non-crystalline SiO₂ with free OH at an areal density of 1.4 nm⁻², etch step (*O)3Si(OH) + HF(g) → (*O)2SiF(OH) + *OH (HF breaking the Si-O back bond, with a neighbouring group of the surface as the proton's relay), four-coordinate Si site, Si-O = 1.62/1.64/1.64/1.66 Å in the initial state, 1.64 Å bond dissociates, 1.45 nm² periodic cell / HSE06-D3(BJ)//r2SCAN+rVV10 (remark: one patch of a glass that a learned potential made; one site of one small amorphous model; other bonds change too; the product has a lower form; the surface is metastable, as it has a lower form) / calculated bandgap of the thin slab with surface states in the adsorbed-product configuration 6.76 eV
Si(100)-(2×1), with one Cl on each dimer atom, etch step (*Si)2(*SiCl)SiCl + Br2(g) → (*Si)2SiBrCl + *SiBrCl (Br2 breaking the Si-Si dimer bond), 1.18 nm² cell / HSE06-D3(BJ)//r2SCAN+rVV10 (remark: its k-points omit Γ, so the gap may be too wide) / calculated pre-reaction bandgap of the thin slab with surface states 1.95 eV / slab valence band maximum (VBM) including surface states, relative to vacuum, before reaction -6.55 eV / LUMO level of the slab before the etch step (E_vac = 0) -4.60 eV
β-Si₃N₄(10-10) surface with 4.5 NH₂ groups and 4.5 NH groups per nm², etch step (*N)3Si(NH2) + HF(g) + H2O(g) → (*N)3SiF + H2O(g) + NH3(g) (HF replacing NH2, with H2O as the proton's relay), cell area 1.32 nm² / r2SCAN+rVV10 / calculated pre-reaction bandgap of the thin slab with surface states 4.13 eV / calculated thin-slab band gap including surface states after the reaction step and removal of any gaseous product 4.22 eV